| compound | space group | functional | enthalpy of mixing ΔH_mix from the Fmm2 end members Cu₂CdGeS₂Se₂ and Ag₂CdGeS₂Se₂ [meV atom⁻¹] |
|---|---|---|---|
| Cu3AgCd2Ge2S4Se4 | C2 | PBEsol | 3.726 |